Simulation summary

[DFT-r2SCAN] CuPS3 (P42/mnm, #136): hole effective mass (harmonic mean over directions) = 1.305 m0
[MACE-MPA-0 (machine-learned potential)] NaGaCl3Br (Cc, #9) (remark: doubtful: it relaxed to a cell whose proportions differ from the given one's by over 8%): formation energy per atom = -1.47 eV atom⁻¹
[DFT-r2SCAN] TiRu5CoAl5 (I-4m2, #119): density of states within about 0.4 eV of the Fermi energy = 0.632 states/eV per atom
[DFT-HSE06] BaZrF6 (Fm-3m, #225), under biaxial strain of -0.75% in the (110) plane: theoretical smallest valence-to-conduction band gap at the same k-point = 9.182 eV, optical transition energy (median) = 14.84 eV, strain energy = 0.887 meV per atom, avg. in-plane stress (+ = tension) = -0.512 GPa
[DFT-PBEsol] Rh3Pt (I4/mmm, #139): ρ_calc = 15.07 g/cm3, avg. NN distance rNN = 2.693 angstrom, lattice parameter a = 3.814 angstrom, cell length c = 15.27 angstrom, mean Rh-site bond distance (CN = 12) = 2.697 angstrom
[r2SCAN+D3(BJ)] GeH3Cl (Cmc21), at 3 GPa: volume per atom = 13.0 Å^3/atom
[r2SCAN+D3(BJ)] C12H12N2Se2 (P-1, #2), under 3 GPa pressure: theoretical energy gap = 2.03 eV
[rVV10] AuSnBi (R-3m, #166): lowest zone-center optical phonon frequency (negative if imaginary) = 33.07 cm-1
[DFT-PBEsol] Ta5WMo4 (P4/mmm, #123): formation energy per atom = -0.17 eV atom⁻¹
[DFT-HSE06] Pd3Se4 (C2/m): density of states within about 0.2 eV of the Fermi energy = 0.340 states/eV per atom
[DFT-HSE06] MoRu2Zn (Fm-3m, #225): density of states within about 0.2 eV of the Fermi energy = 0.113 states/eV per atom, arithmetic mean of the Voigt and Reuss shear moduli = 122.8 GPa, aggregate Young's modulus Y (VRH) = 320.6 GPa, stiffness matrix element C11 = 417.2 GPa, stiffness matrix element C12 = 203.2 GPa, stiffness matrix element C44 = 134.6 GPa
[HSE06+BSE] Ca3MgMo4O16 (C2, #5): binding energy Eb of the lowest-energy direct exciton = 1.338 eV, lowest bright exciton energy = 3.329 eV, refractive index n at 589 nm with electron-hole interaction = 2.251
[BEEF-vdW] Ti2Fe2Rh2GaAl (P-4m2), +2.25% shear strain between [100] and [001]: strain energy = 2.318 meV per atom, shear stress τ = 2.503 GPa
[PET-OMat-S+D3(BJ) (machine-learned potential)] MgZn6S6Se (R3m, #160), under biaxial strain of -1% in the (0001) plane: volume per atom = 20.0 Å^3/atom
[BEEF-vdW] NbRu3O8 (C2/m), at 10 GPa: volume per atom = 10.8 Å^3/atom
[DFT-r2SCAN] In6AlP7 (R3m, #160): ρ_calc = 4.436 g/cm3, avg. NN distance rNN = 2.511 angstrom, lattice parameter a = 4.131 angstrom, cell length c = 70.90 angstrom, mean P-site bond distance (CN = 4) = 2.531 angstrom
[PBEsol+SOC] MoPtCo6 (P4/mmm, #123): density of states within about 0.2 eV of the Fermi energy = 1.131 states/eV per atom, largest local spin magnetic moment μ_spin = 1.348 μB, maximum absolute m_orb over all atomic sites = 0.065 μB
[DFT-HSE06] ScAgV2O7 (C2, #5), -2.4% [100] uniaxial strain, lateral dimensions fixed: theoretical smallest valence-to-conduction band gap at the same k-point = 3.592 eV, strain energy = 4.488 meV per atom, uniaxial stress (tension positive) = -4.012 GPa
[DFT-r2SCAN] BaPdSn2 (Cmcm, #63): lattice parameter a = 4.867 angstrom, b lattice parameter = 19.58 angstrom, cell length c = 4.718 angstrom, ρ_calc = 7.109 g/cm3, avg. NN distance rNN = 2.934 angstrom
[DFT-r2SCAN] KLiZn3O4 (Cm, #8), under biaxial strain of +0.5% in the (001) plane: largest K–ligand distance in the first coordination shell = 2.994 angstrom, strain perpendicular to the (001) plane = -0.627 %
[WC] In4AlSb5 (Cm, #8) (remark: doubtful: it includes the strain energy of another functional's geometry): formation energy per atom = -0.09 eV atom⁻¹
[HSEsol] Ag3TlGa2Te6 (I-4, #82): volume per atom = 31.0 Å^3/atom
[SevenNet-0 (machine-learned potential)] YPd2Bi (Pm-3m, #221): bulk modulus B0 = 88 GPa
[DFT-r2SCAN] Rb4CuAu3O8 (Cm): volume per atom = 21.2 Å^3/atom
[DFT-HSE06] Mn3Cu2IrSi6 (C2/m): volume per atom = 11.4 Å^3/atom
[r2SCAN+rVV10] PtVMoS6 (Cm, #8), under 1 GPa pressure: largest S–ligand distance in the first coordination shell = 2.509 angstrom, change in cell volume = -2.077 %
[PBEsol+DMFT] CdCoAl4O8 (F-43m, #216), in the CoCuAl4O8 lattice: maximum dynamically screened moment of a d shell in the paramagnetic state = 2.863 μB, maximum equal-time d-shell moment = 2.886 μB
[DD-r2SCANH] CH4N2Se (Pmc21), at 3 GPa: theoretical smallest valence-to-conduction band gap at the same k-point = 4.910 eV
[mTASK] ZrNbCAs (P-3m1): theoretical energy gap = 0.00 eV
[PET-OMat-S (machine-learned potential)] PtNiGeSi (P4mm): stiffness matrix element C44 = 58.20 GPa, isotropic Poisson ratio (VRH) = 0.362
[DFT-r2SCAN] Rb2Li2ZrSe4 (C222, #21): volume per atom = 30.3 Å^3/atom
[PET-MAD-S 1.6 (machine-learned potential)] Ba2CaMgCd2N2As2 (Cm, #8): bulk modulus B0 = 58 GPa